Task: estimate the HSEsol result for K2CdSbH (space group P21/m, #11).
Answer: calculated lowest direct bandgap 1.475 eV

Task: estimate the r2SCAN+rVV10 result for a neutral La interstitial in La2RhNi3Si4 (space group P-4m2) (30-atom cell).
Answer: electronic DOS in a window of about ±0.4 eV centered on the Fermi energy 0.452 states/eV per atom